ordered Hf$_{0.5}$Zr$_{0.5}$O$_2$ [Pc], point defect Mn$_{Hf}$, polar orthorhombic phase, Hf and Zr in alternate (001) planes, charge -1, spin 2, about C1 symmetry, nucleus: Zr with 7 O at 2.04 to 2.25 Å, 3.37 Å from the atom with the most spin
functional: PBEsol on HSE06 geometries
spin-up minus spin-down electron count in the atom's Voronoi cell: 0.004 electrons

baddeleyite (ZrO$_2$), nearest-neighbor Nb$_{Zr}$–H$_{i}$ pair, charge +1, spin 1/2, about C1 symmetry, nucleus: Zr with 7 O at 2.05 to 2.28 Å, 3.43 Å from the atom with the most spin
functional: DD-PBE0 on HSE06 geometries
remark: not checked against measurements
⁹¹Zr quadrupole coupling constant C$_Q$: -24.8 MHz

clean TiN(100), N atom (in C12H29N3Ta; bonded to 2 C and Ta) of the adsorbed product of the step Ta(NtBu)(NEt2)3 → Ta(NtBu)(NEt2)2* + NEt2*, coverage 0.86 per nm²
functional: RPBE ΔSCF on r²SCAN+rVV10 geometries
remark: its lab check passed, but had no case like this; the product may have lower forms; the hole is probably overscreened in this small cell
E$_B$(N 1s) (E$_F$ = 0, calibrated to one experimental line): 399.13 eV
N 1s BE shift from the substrate signal: 1.91 eV

otherwise H-covered Si(110), band of the Si-H stretch of SiH bonded to Ge and two Si (one mode per cell) at the reacting site before the step Br* + H* → HBr(g) (at two bonded surface atoms (Ge-Br and Ge-H)), 1.3 nm² cell
functional: rev-vdW-DF2
harmonic vibrational wavenumber ν̃: 2085 cm⁻¹

rearranged form of amorphous Si3N4 with NH2 and NH, one impact of a neutral 5 eV Cl atom, incident along the normal, on a line that passes 1.12 Å from N 4.2 Å below the top and 0.41 Å from Si 5.2 Å below the top, slab at 0 K, depths below the host's highest atom, negative above it
functional: r²SCAN molecular dynamics
remark: one trajectory, not a mean; a learned potential made the glass
E$_k$(projectile) at t = 74.8 fs: 2.76 eV
E$_k$(projectile) at t = 85.3 fs: 1.24 eV
E$_k$(projectile) at t = 131.8 fs: 1.11 eV
E$_k$(projectile) at t = 182.8 fs: 1.22 eV
E$_k$(projectile) at t = 253.3 fs: 1.04 eV
E$_k$(projectile) at t = 310.3 fs: 0.67 eV

aqueous OH⁻ attack on the Si-H bond of the silicon native oxide model cluster Si(OSiH$_3$)$_2$(SiH$_3$)-H in the presence of N(CH$_3$)$_4$⁺, 3 further explicit waters, etchant at 1 mol/L, its parts already together, associative path
functional: ωB97M-V/C-PCM//B3LYP-D4
remark: this method missed its lab check
maximum Gibbs energy rise from the reactants or any minimum to a later transition state at 25 °C: 30.7 kJ mol⁻¹
base-10 logarithm of the per-bond Eyring rate in s⁻¹ at 25 °C and a pre-associated etchant concentration of 1 mol L⁻¹: 7.4

reaction Al(N(CH3)2)2(iPr-amd)* → Al(N(CH3)2)(iPr-amd)* + N(CH3)2* on Al-terminated NiAl(100), iPr-amd: N,N'-diisopropylacetamidinate
functional: optB88-vdW//rev-vdW-DF2
remark: this method puts whole depositions too far uphill
reaction energy relative to isolated adsorbed species, without coadsorbate interactions: -0.58 eV

InGaZnO4 [P2/m], Zn on Ga's site next to a vacancy of Ga, with its cations ordered, net spin 3 μB at charge +1 and 2 μB at charge 0, in a metastable form at charge +1
functional: HISS
remark: the same atoms are lower as another defect
generalized coordinate change ΔQ, charge states +1/0: 4.22 amu^½ Å
largest shift in atomic position between the relaxed +1 and 0 charge states: 0.31 angstrom

ZrSi$_2$ [Cmcm], iron impurity atoms dissolved, rich limits set by the pure elements or spontaneous vacancies, ignoring other compounds
functional: PBEsol on r²SCAN geometries
remark: the same calculation in r2SCAN missed its lab check; may not be converged with the cell's size; this route is in doubt
Zr-rich equilibrium activation enthalpy of diffusion via V_Zr, with its most stable site as the zero of energy: 11.00 eV
activation energy for Zr-vacancy-mediated diffusion at equilibrium under Si-rich conditions, referenced to the most stable site: 6.44 eV

ordered Ga$_{0.75}$Al$_{0.25}$P [P-43m], point defect Ru$_{Al}$, an ordered alloy, with the pure elements as reservoirs
functional: r²SCAN with HSE06 band edges
remark: not checked against measurements
formation energy with the Fermi level at midgap: 2.46 eV
stable charge state q at midgap E$_F$: 0.00 e

amorphous Ta2O5 with 4.7 OH per nm², surface O atom (bonded to 2 Ta, and to Ti of the adsorbate; 1.8 Å below the adsorbate-free surface's top heavy atom) beside the adsorbed product of the step O-H* + Ti(OiPr)4 → O-Ti(OiPr)3* + iPrOH, coverage 0.79 per nm²
functional: r²SCAN+rVV10
remark: one small patch, and a learned potential made the glass; the surface is metastable, as it has a lower form; the product may have lower forms
O-Ta bond length (min): 1.97 angstrom
longest O-Ta bond distance: 2.09 angstrom
bond length between surface O and adsorbate Ti: 2.13 angstrom

amorphous gallium zinc oxide with an atomic Ga:Zn ratio of 1:5, O atom (bonded to 1 Ga and 2 Zn at 1.82 to 1.96 Å) (the higher in coupling of 2 such), defect-free, quenched sample 7
functional: HSE06 on r²SCAN geometries
remark: such values missed their lab check; a learned potential made the glass
¹⁷O C_Q: 5.42 MHz

diffusion of the pair of substitutional Cu and a vacancy on Ru sites in bulk CsCl-type RuAl
functional: DFT (PBEsol)
remark: not checked against measurements
migration barrier E$_m$: 2.35 eV

V_O near the interface of SiO$_2$ on Si$_{0.5}$Ge$_{0.5}$(001), Si$_{0.5}$Ge$_{0.5}$ lattice-matched in plane to Si, 1.8 Å into the amorphous SiO2 from interface 1, at a site bonded to 2 Si
functional: r2SCAN meta-GGA
remark: one site in one model; shallow levels aren't counted
stable charge state for E$_F$ from E$_V$ to E$_C$ in Si$_{0.5}$Ge$_{0.5}$: 0.00 e

antipolar Pbca phase of Hf$_{0.5}$Zr$_{0.5}$O$_2$ with 12.5% Ti substitution on the cation sublattice, clamped to the polar phase's (001) plane at -2% biaxial strain, in its own lowest orientation, one quasi-random Hf14Zr14Ti4O64 cell
functional: DFT-LDA
remark: not checked against measurements
relative energy with respect to the ferroelectric Pca2_1 film: -39.7 meV per formula unit

second intermediate in the aqueous cleavage of the Si-O bond of Si(OSiH$_3$)F$_2$-OSiH$_3$ (a cluster model of SiO$_2$) by water, 1 further explicit water, in pure water, associative path; at this point: adduct
functional: ωB97M-V/SMD//B3LYP-D4
bond order (Wiberg) of the Si–O linkage to the departing fragment: 0.36
IAO charge on the central Si atom: 1.99 e
leaving O atom charge (IAO): -0.84 e